Calculations on BePbP2 (I-42d) with DD-r²SCANH with spin-orbit coupling yield an excess of the least direct gap over the band gap by DD-r2SCANH of 0.15 eV. Calculations on the Zr interstitial (Zr_i) in tri-α-PbO2-type zinc tantalate with r²SCAN, against HSE06's band edges yield a defect's deepest level, from the nearer band edge of 0.59 eV. With r2SCAN meta-GGA, we obtain for anatase-type tantalum oxynitride a formation energy of -2.11 eV per atom. With G₀W₀@r²SCAN (with r²SCAN's spin-orbit coupling added), we obtain for PbS (Cmcm) a theoretical excess of the least direct gap over the band gap by G0W0 with spin-orbit coupling of 0.00 eV. With r²SCAN+U (on a learned potential's structures, which DFT didn't relax again where its forces were small, with any size correction from that potential's own relaxations), we obtain for spinel Cu2GeO4 (remark: here with no correction for the supercell's size) a migration barrier for O by vacancies in all three directions of 1.40 eV. With r2SCAN meta-GGA, we obtain for a (001)-oriented Sr4Ge3O10 surface (I4/mmm) a surface energy of 0.66 J/m². With DFT (PBEsol), we obtain for LaMnSi (P4/nmm) a formation energy of -0.48 eV per atom. Calculations on Fe3Ni5 (I4/mmm) with r2SCAN meta-GGA yield a volume of 11.0 Å³ per atom.